DFT results

Task: estimate the r²SCAN+D3(BJ) result for TiMo2S4Te2 [P3m1, #156].
Answer: atomic volume 21 Å^3/atom

Q: What does r²SCAN give for Ga3AlP2SbAs [P1] (at 2 GPa)?
A: The atomic volume is 22 Å^3/atom.

Task: estimate the rev-vdW-DF2 result for GeBiTe3 [P-31m, #162].
Answer: atomic volume 34 Å^3/atom

Q: What does SevenNet-0+D3(BJ) (machine-learned potential) give for ordered In0.4Ga0.6P [Cm, #8] (uniaxially strained by +2.4% along [010])?
A: The atomic volume is 22 Å^3/atom.

Q: What does r²SCAN give for La2Ni2O5 [C2/c] (at 6 GPa)?
A: The atomic volume is 12 Å^3/atom.

Task: estimate the PBEsol result for InGa2NSb2 [Cm].
Answer: atomic volume 23 Å^3/atom

Q: What does SG4 give for AgAuGa2Se4 [I-4, #82] (uniaxially strained by +2.25% along [100])?
A: The atomic volume is 24 Å^3/atom.

Task: estimate the PET-MAD-S 1.6 (machine-learned potential) result for LaAgSeSO8 [P3m1, #156] (+2.4% equibiaxial strain in (0001)).
Answer: atomic volume 16 Å^3/atom

Q: What does HSE06 give for MgSn3N4 [Pm-3m, #221]?
A: The atomic volume is 13 Å^3/atom.

Q: What does PBEsol give for Hf3InP [Cmcm, #63] (uniaxially strained by +0.8% along [010])?
A: The atomic volume is 20 Å^3/atom.

Q: What does r²SCAN+D3(BJ)-ATM+SOC give for MgCdGe [F-43m, #216] (uniaxially strained by +0.75% along [111])?
A: The atomic volume is 22 Å^3/atom.

Task: estimate the PBEsol result for TiWAlC [P-6m2, #187] (uniaxially strained by -1% along [1-100]).
Answer: atomic volume 13 Å^3/atom